Computed values

crystal & system & method & remark & result \\
\hline
α-quartz SiO$_2$(10-10) with a vicinal silanol density of 7.6 nm⁻² & etch step (*O)Si(OH)3 + H2O(g) + H2O(g) → *OH + H2O(g) + Si(OH)4(g) (H2O breaking the last Si-O back bond, with a second H2O as the proton's relay; once the site has reacted with 2 H2O), 1.31 nm² cell & r2SCAN+rVV10 & this method missed its lab check on barriers; a better way to the gas may need less; a higher saddle may lie on the way; other bonds change too & overall reaction barrier, taken as the greatest climb from any state to a later one on the energy profile including desorption 2.39 eV \\
RuAl(110) with 6.0 Cl per nm² on its terrace & etch step *RuCl3 + *Cl → RuCl4(g) (the Ru is an adatom, and takes Cl from the terrace), 1.00 nm² cell & RPBE//r2SCAN+rVV10 & not checked against measurements; a structure isn't fully relaxed; its electronic state is in doubt; r2SCAN+rVV10's magnetism here may be an artefact; the open-shell product is less sure; the saddle may be that of another motion & effective barrier including desorption, defined as the largest rise from any state to a later state 2.45 eV \\
penetration of atomic fluorine into the silicon-terminated (011) surface of IrSi & axes b < a < c, the most weakly bound atom of an adsorbed layer of 5.1 F atoms/nm² (4 per cell), with the others left on the surface, from its most stable site up to 2.15 Å deep to that 2.15 to 4.3 Å deep & rev-vdW-DF2 & not checked against measurements; a host atom moved far off its site; a whole plane shifted sideways, so it may depend on the slab's size & energy barrier for the entire pathway, neglecting zero-point vibrational energy 1.59 eV; zero-point energy (ZPE) contribution to the activation barrier 0 eV; attempt frequency at 300 °C 2.2e+12 s⁻¹ \\
fluorinated β-Ga$_2$O$_3$(010), θ(F) = 11.6 nm⁻² & ligand transfer F* + TiBr4 → Br* + TiFBr3, which hands Br to a top Ga atom (originally bonded to 3 F and 2 O), 1.37 nm² cell & RPBE//r2SCAN+rVV10 & r2SCAN+rVV10 missed its lab check on barriers; a higher saddle may lie on the way; a more strongly bound state lies off this path; the surface is metastable, as it has a lower form & effective barrier including desorption, defined as the largest rise from any state to a later state 0.28 eV \\
MgF2(110) & ligand transfer F* + Ga(CH3)3 → CH3* + GaF(CH3)2, which hands CH3 to a top Mg atom (originally bonded to 5 F), 1.58 nm² cell & RPBE//r2SCAN+rVV10 & r2SCAN+rVV10 missed its lab check on barriers; a higher saddle may lie on the way; a lower path may exist; no saddle was found; the ligand ends on another atom & effective barrier including desorption, defined as the largest rise from any state to a later state 1.65 eV \\
β-ZrF$_4$(100) plus one ZrF$_4$ formula unit & ligand transfer F* + AlCl(CH3)2 → CH3* + AlFCl(CH3), which hands CH3 to the added Zr atom (originally bonded to 6 F), 1.54 nm² cell & HSE06-D3(BJ)//r2SCAN+rVV10 & r2SCAN+rVV10 missed its lab check on barriers; a higher saddle may lie on the way; a lower path may exist; a surface atom is also pulled from its site; the product has a lower form & effective barrier including desorption, defined as the largest rise from any state to a later state 2.72 eV \\
fluorinated ZnO(10-10) in the wurtzite structure, 11.9×10¹⁴ F/cm² & ligand transfer F* + SiCl2(CH3)2 → Cl* + SiFCl(CH3)2, which hands Cl to a top Zn atom (originally bonded to 4 F and 1 O), 1.34 nm² cell & rev-vdW-DF2//r2SCAN+rVV10 & r2SCAN+rVV10 missed its lab check on barriers; a higher saddle may lie on the way; a more strongly bound state lies off this path; the surface is metastable, as it has a lower form & effective barrier including desorption, defined as the largest rise from any state to a later state 0.55 eV \\
chlorinated α-Al2O3(0001), with 5.1 terminal Cl and 5.1 bridging OH per nm² & reaction O-H* + HfCl4 → O-HfCl3* + HCl (first ligand exchange), 1.37 nm² cell & rev-vdW-DF2//r2SCAN+rVV10 & r2SCAN+rVV10 missed its lab check on barriers; includes a rearrangement after desorption & overall barrier for reaction and desorption, taken as the largest uphill energy difference from any earlier to any later state 1.91 eV \\